DFT results

crystal & symmetry & system & method & result \\
\hline
Ta2CN(100) surface & P4/mmm, No. 123 & top layer half a layer of TaC, then TaN & r²SCAN & Ta surface-atom displacement along the outward normal, referenced to the slab center -0.32 Å; C surface-atom displacement along the outward normal, referenced to the slab center -0.01 Å \\
YbZn2As2(0001) surface & P-3m1, No. 164 & top layer Zn, then As & r²SCAN & specific surface energy 0.53 J m-2 \\
chalcopyrite BeSnAs2 & I-42d, No. 122 & chromium replacing tin (Cr_Sn) & r²SCAN with HSE06 band edges & number of singly occupied orbitals in the 0 charge state 2; number of singly occupied orbitals in the -1 charge state 3; number of singly occupied orbitals in the -2 charge state 4 \\
8H-zinc monosulfide & P63mc, No. 186 & neutral vacant zinc site (Va_Zn), site 2b at 1/3 2/3 0.75, Zn-rich & r²SCAN & defect formation energy 4.66 eV \\